DFT results

HSE06 (partly with r2SCAN force constants) + T-matrix and Boltzmann transport predicts that carbon substituting for zirconium (C_Zr) in m-ZrO2 (uncharged, C shifted off its lattice site, akin to an interstitial next to a vacancy, mean over directions) (remark: the same calculation in r2SCAN missed its lab check; the host's anharmonic force constants fit less well than usual) has a defect concentration giving ΔκL/κL,0 = −10% at 300 K of 3e+19 cm^-3 and a defect concentration giving ΔκL/κL,0 = −50% at 300 K of 4.6e+20 cm^-3.
HSE06 (partly with r2SCAN force constants) + T-matrix and Boltzmann transport predicts that Ga on Al's site in AlSb [F-43m] (neutral) (remark: the same calculation in r2SCAN missed its lab check) has a defect concentration giving ΔκL/κL,0 = −10% at 300 K of 2.4e+19 cm^-3 and a defect concentration giving ΔκL/κL,0 = −50% at 300 K of 3.5e+20 cm^-3.
r2SCAN + T-matrix and Boltzmann transport predicts that erbium substituting for silicon (Er_Si) in zinc blende Ge0.5Si0.5 (ordered model, q = +1, Er relaxed off-site, without phonon–carrier scattering) (remark: this method missed its lab check on dopants that give free carriers; rough, as its electronic state depends on the k-points; the real, disordered material conducts heat much less well; sensitive to a small gap between the defect's levels) has a defect concentration giving ΔκL/κL,0 = −10% at 300 K of 5.8e+17 cm^-3 and a defect concentration giving ΔκL/κL,0 = −50% at 300 K of 1.3e+19 cm^-3.
HSE06 (partly with r2SCAN force constants) + T-matrix and Boltzmann transport gives interstitial F in C [Fd-3m] (charge +1, no free-carrier scattering) (remark: the same calculation in r2SCAN missed its lab check on dopants that give free carriers; from a small supercell, whose images affect the defect strongly; rough, as an atom is too loosely held to be harmonic) a defect concentration giving ΔκL/κL,0 = −10% at 300 K of 3.7e+18 cm^-3 and a defect concentration giving ΔκL/κL,0 = −50% at 300 K of 5.5e+19 cm^-3.
HSE06 (partly with r2SCAN force constants) + T-matrix and Boltzmann transport predicts that silicon substituting for gallium (Si_Ga) in α-GaN (defects of charge +1, no scattering by free electrons or holes, mean over crystal directions) (remark: the same calculation in r2SCAN missed its lab check on dopants that give free carriers; the defect's scattering is probably a little low) has a defect concentration giving ΔκL/κL,0 = −10% at 300 K of 1.6e+19 cm^-3 and a defect concentration giving ΔκL/κL,0 = −50% at 300 K of 3.6e+20 cm^-3.
r2SCAN + T-matrix and Boltzmann transport predicts that hafnium substituting for germanium (Hf_Ge) in rutile GeO2 [P42/mnm, No. 136] (neutral charge state, isotropic average) (remark: this method missed its lab check) has a defect concentration giving ΔκL/κL,0 = −10% at 300 K of 1.9e+19 cm^-3 and a defect concentration giving ΔκL/κL,0 = −50% at 300 K of 3.3e+20 cm^-3.
PBEsol (partly with r2SCAN force constants) + T-matrix and Boltzmann transport gives interstitial Li in wurtzite AlN [P63mc] (charge +1, no free-carrier scattering, averaged over directions) (remark: the same calculation in r2SCAN missed its lab check on dopants that give free carriers; the defect's scattering is probably a little low) a defect concentration giving ΔκL/κL,0 = −10% at 300 K of 1.9e+19 cm^-3 and a defect concentration giving ΔκL/κL,0 = −50% at 300 K of 3.3e+20 cm^-3.
PBEsol (partly with r2SCAN force constants) + T-matrix and Boltzmann transport predicts that cobalt substituting for gallium (Co_Ga) in beta-Ga2O3 (neutral defect on the octahedrally coordinated Ga site, orientation-averaged) (remark: the same calculation in r2SCAN missed its lab check) has a defect concentration giving ΔκL/κL,0 = −10% at 300 K of 2.7e+20 cm^-3.
HSE06 (partly with r2SCAN force constants) + T-matrix and Boltzmann transport predicts that gallium substituting for silicon (Ga_Si) in 4H-SiC [P63mc, No. 186] (4H structure, h site of the Si sublattice, defect charge -1, scattering by free carriers omitted, mean over directions) (remark: the same calculation in r2SCAN missed its lab check on dopants that give free carriers; the defect's scattering is probably a little low; from a small supercell, whose images affect the defect strongly) has a defect concentration giving ΔκL/κL,0 = −10% at 300 K of 3.8e+18 cm^-3 and a defect concentration giving ΔκL/κL,0 = −50% at 300 K of 8.7e+19 cm^-3.
PBEsol (partly with r2SCAN force constants) + T-matrix and Boltzmann transport gives strontium substituting for aluminum (Sr_Al) in alpha-Al2O3 [R-3c, No. 167] (-1 charge state, Sr relaxed off-center, excluding scattering by free carriers, orientationally averaged) (remark: the same calculation in r2SCAN missed its lab check on dopants that give free carriers; the defect's scattering is probably a little low) a defect concentration giving ΔκL/κL,0 = −10% at 300 K of 2e+19 cm^-3 and a defect concentration giving ΔκL/κL,0 = −50% at 300 K of 3.6e+20 cm^-3.
PBEsol (partly with r2SCAN force constants) + T-matrix and Boltzmann transport predicts that nitrogen at a substitutional site (N_Si) in diamond cubic Si [Fd-3m, No. 227] (charge state +1, free-carrier scattering neglected) (remark: the same calculation in r2SCAN missed its lab check on dopants that give free carriers) has a defect concentration giving ΔκL/κL,0 = −10% at 300 K of 2.7e+19 cm^-3 and a defect concentration giving ΔκL/κL,0 = −50% at 300 K of 7.3e+20 cm^-3.
r2SCAN + T-matrix and Boltzmann transport predicts that calcium substituting for silicon (Ca_Si) in β-Si3N4 (defects of charge -2, no scattering by free electrons or holes, mean over crystal directions) (remark: this method missed its lab check on dopants that give free carriers; the defect's scattering is probably a little low; this method makes the pure crystal's conductivity far too high; a defect's relative effect may be much too large) has a defect concentration giving ΔκL/κL,0 = −10% at 300 K of 1.8e+18 cm^-3 and a defect concentration giving ΔκL/κL,0 = −50% at 300 K of 2.5e+19 cm^-3.